Calculated properties

- calcium metaborate (space group P6₃): r²SCAN density 3.34 g/cm3, energy above the lowest-energy combination of other phases 35 meV per atom, E_coh 6.56 eV atom⁻¹ [expt.: CaB2O4 (calciborite, Pccn): density = 2.878 g/cm³]
- Cu₄O₈Ti₃ (space group P2/m): r²SCAN net magnetic moment μ 0.00 μ_B/atom
- AlMn₂Si₃Sn₃ (space group Cmmm): r²SCAN density 5.88 g/cm3, energy above the lowest-energy combination of other phases 107 meV per atom, E_coh 3.84 eV atom⁻¹, electronic DOS g(EF) 0.38 per eV per atom
- Y3MgSn2 (space group Pmmn): r²SCAN volume 27.7 A^3/atom
- Ge₂Te (space group P3̄m1): r2SCAN+rVV10 volume 26.3 A^3/atom
- CaCdVO3Te (space group P21): r²SCAN enthalpy of formation -2.24 eV atom⁻¹
- AsBa₂N₃ (space group Cmcm): r²SCAN volume 18.8 A^3/atom
- I₂OTb₂(112̄3) surface (space group R3̄m): r2SCAN+rVV10 E_surf 0.35 J m-2
- Hf₂O₆PbSr (space group Pmn2₁): r²SCAN density 8.99 g/cm3, energy above the lowest-energy combination of other phases 11 meV per atom, E_coh 6.64 eV atom⁻¹
- Cu₃Ge₂Y (space group Cmcm): r²SCAN volume 15.8 A^3/atom
- AlBaNaO₆W (space group P4/nmm): r²SCAN elastic shear modulus 102 GPa, E 257 GPa
- Ni2NbSn (space group Fm-3m): r²SCAN enthalpy of formation -0.20 eV atom⁻¹
- AlMoNbO₇ (space group P2₁): HSE06+D3 net magnetic moment μ 0.00 μ_B/atom
- O₆Sc₂W (space group P3̄1m): r²SCAN net magnetic moment μ 0.00 μ_B/atom
- CrVF8 (space group P21/c): r2SCAN+U+rVV10 maximum magnetic moment on an individual atom 2.36 μ_B, spontaneous magnetization 0.00 T, magnetic energy difference ΔE = E_other − EFM (lowest-energy other order) -5 meV per magnetic atom
- Cu₃MoO₃ (space group Pmm2): r²SCAN volume 12.6 A^3/atom